Simulation summary

We ran r²SCAN on YCaNaF₆ in P3 and found that its E_form is -4.1 eV atom⁻¹.
We ran HSE06+D3(BJ) on AuAgN₄Te₂ in P1̄ (remark: doubtful) and found that its hole eff. mass (directional harmonic avg.) is 1.814 m0.
When GaRbTe₂ in I4/mcm is calculated with CAM-B3LYP, the calculated energy band gap is 4.2 eV.
When ZrHfPb₂O₆ in P1 (under an applied pressure of 3 GPa) is calculated with PBEsol, the calculated energy band gap is 2.4 eV.
We ran rSCAN on Co3InAl2 in P4/mmm and found that its DOS within ~0.2 eV of EF is 0.456 states/eV per atom.
We ran LC-ωPBE+SOC on BiAgSrBa in F4̄3m (under an applied pressure of 4 GPa) and found that its atomic volume is 31 Å³/atom.
We ran PBEsol on MoGeO₂ in C2/m (biaxial ε∥ = -3%, (010) plane) and found that its calculated energy band gap is 0.0 eV.
When FeVNb₂Ti₂ in C2/m is calculated with PBEsol, the atomic volume is 16 Å³/atom.
We ran PBEsol on Ga₂AgPd₂Sc in P3̄m1 and found that its lowest zone-centre optic mode frequency (negative when imaginary) is 62.46 cm^-1.
We ran r²SCAN on Na2HgSiS2Se2 in Fmm2 and found that its lowest zone-centre optic mode frequency (negative when imaginary) is 27.41 cm^-1.
We ran HSE06 on PbSi₄C in Imm2 (-3.6% [010] uniaxial strain) and found that its atomic volume is 19 Å³/atom.
We ran PBEsol on AuW₅ in Cmmm (remark: without LO-TO splitting) and found that its highest Γ-point phonon frequency is 205 cm^-1.
When AgCu in I4₁/amd is calculated with MACE-MPA-0 (machine-learned potential) (remark: without LO-TO splitting), the highest Γ-point phonon frequency is 182 cm^-1.
When Ga₃InP₃Sb in R3m is calculated with PBEsol, the E_form is -0.2 eV atom⁻¹.
When In₂GeBi₂ in C2/m is calculated with HSE06, the calculated energy band gap is 0.0 eV.
When Al₆NbTa in P4/mmm is calculated with MS2, the DOS within ~0.2 eV of EF is 0.752 states/eV per atom.
We ran r²SCAN on Cs2KAuF6 in Fm-3m (on the lattice of Cs2KCuF6) (remark: doubtful: a missing or small moment may come from starting with too little spin, or none) and found that its calculated energy band gap is 0.0 eV.
We ran r²SCAN on Ni3In2Bi in P6/mmm and found that its atomic volume is 18 Å³/atom.
When In₄AsBi₃ in Pmm2 is calculated with SevenNet-l3i5 (machine-learned potential), the GH is 11.48 GPa, the Young's modulus (Voigt–Reuss–Hill average) is 31.58 GPa, the max. Γ phonon freq. (computed cell) is 192.9 cm^-1, the isotropic Poisson ratio (VRH) is 0.375, the longitudinal sound velocity vl (polycrystalline) is 2.987 km s⁻¹ and the speed of sound (shear waves, polycrystal) is 1.335 km s⁻¹.
When Pt₄Nb in I4/m is calculated with PET-OMat-S (machine-learned potential) (remark: without LO-TO splitting), the highest Γ-point phonon frequency is 172 cm^-1.
We ran r2SCAN+SOC on Mg5PdIn in P4/mmm and found that its DOS within ~0.2 eV of EF is 0.319 states/eV per atom.
We ran MACE-MPA-0 (machine-learned potential) on BaB₂ZrS₃O₃ in P1 (remark: without LO-TO splitting) and found that its highest Γ-point phonon frequency is 1191 cm^-1.
We ran PBEsol on PbSn₃Si₂ in Imm2 and found that its atomic volume is 30 Å³/atom.
When AlLiCa in P6̄2m (fixed CaMgAl cell) is calculated with rev-vdW-DF2 (remark: doubtful), the DOS within ~0.2 eV of EF is 0.984 states/eV per atom.
We ran r²SCAN on Al₂InN₃ in Imm2 and found that its atomic volume is 12 Å³/atom.
When Ga₂In₅As₇ in R3m is calculated with r²SCAN, the lowest zone-centre optic mode frequency (negative when imaginary) is 26.90 cm^-1, the direction-averaged lattice contribution to the thermal conductivity at 300 K is 14.75 W/m-K, the lattice thermal conductivity κ⊥ (normal to c) at 300 K is 15.76 W/m-K, the c-axis lattice thermal conductivity at 300 K is 12.73 W/m-K and the directionally averaged lattice thermal conductivity at 300 K without isotope scattering is 14.81 W/m-K.
We ran PBEsol on CaFr₂Te₂ in Ibam and found that its bulk modulus K is 14 GPa.
When V₅ZrN₆ in P3̄m1 is calculated with PBEsol, the atomic volume is 9 Å³/atom.
We ran r²SCAN on In₅P₂As₃ in R3m and found that its a is 4.262 Å, its c is 52.21 Å, its crystal density is 5.222 g/cm3 and its nearest-neighbor distance averaged over all atoms is 2.592 Å.
We ran BEEF-vdW on Zn₃STe₂ in Imm2 and found that its lowest zone-centre optic mode frequency (negative when imaginary) is 26.33 cm^-1.
We ran LDA on SnRu₂Cr in R3̄m and found that its DOS within ~0.4 eV of EF is 0.677 states/eV per atom and its largest local magnetic moment (spin contribution) is 2.158 μB.
When AgK₂Cs₃Sb₂ in R3̄m (biaxially strained by -4.5% in the (0001) plane, cell otherwise fixed) is calculated with r²SCAN, the total energy per atom referenced to zero strain is 24.66 meV/atom and the average in-plane stress (σxx + σyy)/2 (tensile > 0) is -2.349 GPa.